When LaTiCu2Ga (I-4m2, no. 119) (in the LaTiIr2Ga lattice) is calculated with DFT-PBEsol, the 300 K lattice-scattering resistivity in the basal plane is 76.39 μΩ cm, the ρc (phonon-limited, 300 K) is 85.98 μΩ cm, the electron-phonon coupling strength λ is 0.368 and the electron mean free path at 300 K is 3.142 nm. We ran DFT-PBEsol on YV2Al4 (I4/mmm, no. 139) (in the YNb2Al4 lattice) and found that its 300 K lattice-scattering resistivity in the basal plane is 40.54 μΩ cm, its ρc (phonon-limited, 300 K) is 43.20 μΩ cm, its electron-phonon coupling strength λ is 0.345 and its electron mean free path at 300 K is 4.925 nm. When MgScTi2N (P4/mmm, no. 123) is calculated with DFT (r2SCAN), the 300 K lattice-scattering resistivity in the basal plane is 34.26 μΩ cm, the ρc (phonon-limited, 300 K) is 24.49 μΩ cm, the electron-phonon coupling strength λ is 0.312 and the electron mean free path at 300 K is 5.117 nm. We ran DFT (r2SCAN) on Sr2Li3Al4Si (P-4m2) and found that its 300 K lattice-scattering resistivity in the basal plane is 35.56 μΩ cm, its ρc (phonon-limited, 300 K) is 153.1 μΩ cm, its electron-phonon coupling strength λ is 0.694 and its electron mean free path at 300 K is 3.878 nm. When AgPtPd2 (P4/mmm, no. 123) (in the MgPtPd2 lattice) is calculated with DFT (r2SCAN), the 300 K lattice-scattering resistivity in the basal plane is 6.805 μΩ cm, the ρc (phonon-limited, 300 K) is 5.793 μΩ cm, the electron-phonon coupling strength λ is 0.311 and the electron mean free path at 300 K is 16.00 nm. When TaVCSi (P-3m1, no. 164) is calculated with DFT (r2SCAN), the 300 K lattice-scattering resistivity in the basal plane is 21.47 μΩ cm, the ρc (phonon-limited, 300 K) is 24.76 μΩ cm, the electron-phonon coupling strength λ is 0.390 and the electron mean free path at 300 K is 7.622 nm. We ran DFT (r2SCAN) on TiIn (P4/mmm) and found that its 300 K lattice-scattering resistivity in the basal plane is 13.11 μΩ cm, its ρc (phonon-limited, 300 K) is 30.03 μΩ cm, its electron-phonon coupling strength λ is 0.246 and its electron mean free path at 300 K is 8.031 nm. We ran DFT-PBEsol on eta-Hf3N2 (R-3m, no. 166) and found that its 300 K lattice-scattering resistivity in the basal plane is 45.43 μΩ cm, its ρc (phonon-limited, 300 K) is 25.08 μΩ cm, its electron-phonon coupling strength λ is 0.317 and its electron mean free path at 300 K is 6.460 nm. We ran DFT (r2SCAN) on Nb4InGeN2 (P-6m2) and found that its 300 K lattice-scattering resistivity in the basal plane is 34.38 μΩ cm, its ρc (phonon-limited, 300 K) is 158.2 μΩ cm, its electron-phonon coupling strength λ is 0.902 and its electron mean free path at 300 K is 3.145 nm. We ran DFT-PBEsol on TiP (titanium phosphide) (R3m, no. 160) (remark: doubtful) and found that its 300 K lattice-scattering resistivity in the basal plane is 25.35 μΩ cm, its ρc (phonon-limited, 300 K) is 47.75 μΩ cm, its electron-phonon coupling strength λ is 0.115 and its electron mean free path at 300 K is 11.53 nm. When V4GaGe (P4/mmm, no. 123) is calculated with DFT (r2SCAN), the 300 K lattice-scattering resistivity in the basal plane is 27.16 μΩ cm, the ρc (phonon-limited, 300 K) is 89.75 μΩ cm, the electron-phonon coupling strength λ is 0.268 and the electron mean free path at 300 K is 4.758 nm. We ran DFT (r2SCAN) on Zr2Cu2Ag2InAl (P-4m2) and found that its 300 K lattice-scattering resistivity in the basal plane is 23.70 μΩ cm, its ρc (phonon-limited, 300 K) is 22.55 μΩ cm, its electron-phonon coupling strength λ is 0.420 and its electron mean free path at 300 K is 6.213 nm. We ran DFT (r2SCAN) on Ca2Cu (I4/mmm) and found that its 300 K lattice-scattering resistivity in the basal plane is 15.42 μΩ cm, its ρc (phonon-limited, 300 K) is 13.41 μΩ cm, its electron-phonon coupling strength λ is 0.293 and its electron mean free path at 300 K is 10.05 nm. We ran DFT-PBEsol on Ru2CuNi (P4mm, no. 99) (in the Ru2PtNi lattice) and found that its 300 K lattice-scattering resistivity in the basal plane is 14.82 μΩ cm, its ρc (phonon-limited, 300 K) is 22.38 μΩ cm, its electron-phonon coupling strength λ is 0.452 and its electron mean free path at 300 K is 4.415 nm. When NbNiCuAl (P-6m2, no. 187) is calculated with DFT (r2SCAN), the 300 K lattice-scattering resistivity in the basal plane is 55.68 μΩ cm, the ρc (phonon-limited, 300 K) is 68.39 μΩ cm, the electron-phonon coupling strength λ is 0.349 and the electron mean free path at 300 K is 4.683 nm. When CaF2-type cobalt disilicide (biaxially strained by +2% in the (111) plane) is calculated with DFT (r2SCAN), the 300 K lattice-scattering resistivity in the basal plane is 10.31 μΩ cm, the ρc (phonon-limited, 300 K) is 10.20 μΩ cm, the electron-phonon coupling strength λ is 0.424 and the electron mean free path at 300 K is 9.844 nm. Experimentally, unstrained CoSi2 (Fm-3m) has a resistivity of 15 μΩ cm (single crystal, 298 K, high residual resistivity from defects). Experimentally, unstrained CoSi2 (fluorite, Fm-3m) has a resistivity of 15 μΩ cm (298 K, approximate). We ran DFT (r2SCAN) on ZnZr3N4 (I4/mmm, no. 139) and found that its 300 K lattice-scattering resistivity in the basal plane is 25.38 μΩ cm, its ρc (phonon-limited, 300 K) is 69.37 μΩ cm, its electron-phonon coupling strength λ is 0.818 and its electron mean free path at 300 K is 4.178 nm. We ran DFT (r2SCAN) on BaAuMg2Si (I4mm, no. 107) (in the BaAuIn2Si lattice) and found that its 300 K lattice-scattering resistivity in the basal plane is 24.52 μΩ cm, its ρc (phonon-limited, 300 K) is 15.24 μΩ cm, its electron-phonon coupling strength λ is 0.296 and its electron mean free path at 300 K is 9.706 nm. We ran DFT (r2SCAN) on LaRu2GeP (I4mm, no. 107) and found that its 300 K lattice-scattering resistivity in the basal plane is 46.21 μΩ cm, its ρc (phonon-limited, 300 K) is 15.88 μΩ cm, its electron-phonon coupling strength λ is 0.459 and its electron mean free path at 300 K is 6.565 nm. We ran DFT (r2SCAN) on Ti2CGe (R3m, no. 160) and found that its 300 K lattice-scattering resistivity in the basal plane is 14.38 μΩ cm, its ρc (phonon-limited, 300 K) is 35.91 μΩ cm, its electron-phonon coupling strength λ is 0.359 and its electron mean free path at 300 K is 7.235 nm. As measured, Ti2CGe (MAX phase) has a resistivity of 30 μΩ cm (300 K, residual resistivity ratio 3.2). As measured, Ti2CGe (phase not stated) has a resistivity of 30 μΩ cm (298 K, bulk sample, RRR 3.2). When hcp Cu (P63/mmc) is calculated with DFT (r2SCAN), the 300 K lattice-scattering resistivity in the basal plane is 2.287 μΩ cm, the ρc (phonon-limited, 300 K) is 2.036 μΩ cm, the electron-phonon coupling strength λ is 0.163 and the electron mean free path at 300 K is 32.52 nm. In experiments on Cu (Fm-3m), the resistivity is 1.67 μΩ cm (293 K, bulk) and the electron–phonon coupling constant is 0.13 (average over Fermi surface). In experiments on Cu (fcc, Fm-3m), the resistivity is 1.72 μΩ cm (293 K). We ran DFT (r2SCAN) on YZrSnC (P-3m1, no. 164) (in the ScZrSnC lattice) (remark: doubtful) and found that its 300 K lattice-scattering resistivity in the basal plane is 20.90 μΩ cm, its electron-phonon coupling strength λ is 0.326 and its electron mean free path at 300 K is 7.439 nm. When Ca2AgY (P4mm, no. 99) (in the Ca2MgY lattice) is calculated with DFT-PBEsol, the 300 K lattice-scattering resistivity in the basal plane is 60.24 μΩ cm, the ρc (phonon-limited, 300 K) is 43.67 μΩ cm and the electron mean free path at 300 K is 4.476 nm. When ordered Hf0.5Zr0.25Ti0.25N (P-6m2, no. 187) is calculated with DFT (r2SCAN), the 300 K lattice-scattering resistivity in the basal plane is 40.97 μΩ cm, the ρc (phonon-limited, 300 K) is 13.88 μΩ cm, the electron-phonon coupling strength λ is 0.458 and the electron mean free path at 300 K is 6.655 nm. We ran DFT-PBEsol on PdZn3 (I4/mmm, no. 139) and found that its 300 K lattice-scattering resistivity in the basal plane is 7.541 μΩ cm, its ρc (phonon-limited, 300 K) is 12.55 μΩ cm, its electron-phonon coupling strength λ is 0.325 and its electron mean free path at 300 K is 13.74 nm. When Nb3Ru4Ag (I4/mmm, no. 139) (in the Nb3Ru4Cu lattice) is calculated with DFT-PBEsol, the 300 K lattice-scattering resistivity in the basal plane is 40.77 μΩ cm, the ρc (phonon-limited, 300 K) is 44.66 μΩ cm, the electron-phonon coupling strength λ is 0.517 and the electron mean free path at 300 K is 13.84 nm. When Au2In (I4/mmm) is calculated with DFT (r2SCAN), the 300 K lattice-scattering resistivity in the basal plane is 9.035 μΩ cm, the ρc (phonon-limited, 300 K) is 8.808 μΩ cm, the electron-phonon coupling strength λ is 0.514 and the electron mean free path at 300 K is 10.75 nm. We ran DFT (r2SCAN) on Ta5VC3 (P3m1, no. 156) and found that its 300 K lattice-scattering resistivity in the basal plane is 22.34 μΩ cm, its ρc (phonon-limited, 300 K) is 21.25 μΩ cm, its electron-phonon coupling strength λ is 0.218 and its electron mean free path at 300 K is 13.70 nm. When VZrCN (R-3m) (on the lattice of VTiCN) is calculated with DFT-PBEsol, the 300 K lattice-scattering resistivity in the basal plane is 49.41 μΩ cm, the ρc (phonon-limited, 300 K) is 63.84 μΩ cm, the electron-phonon coupling strength λ is 0.912 and the electron mean free path at 300 K is 3.123 nm. When BaCuGa2 (R-3m) is calculated with DFT (r2SCAN), the 300 K lattice-scattering resistivity in the basal plane is 24.93 μΩ cm, the ρc (phonon-limited, 300 K) is 72.17 μΩ cm, the electron-phonon coupling strength λ is 0.728 and the electron mean free path at 300 K is 5.560 nm. We ran DFT-PBEsol on PdNiGe (P4/nmm, no. 129) and found that its 300 K lattice-scattering resistivity in the basal plane is 11.63 μΩ cm, its ρc (phonon-limited, 300 K) is 12.51 μΩ cm, its electron-phonon coupling strength λ is 0.119 and its electron mean free path at 300 K is 25.30 nm. We ran DFT-PBEsol on Ti3VC2N2 (P4mm, no. 99) (remark: doubtful) and found that its 300 K lattice-scattering resistivity in the basal plane is 27.98 μΩ cm, its ρc (phonon-limited, 300 K) is 105.6 μΩ cm and its electron-phonon coupling strength λ is 0.681.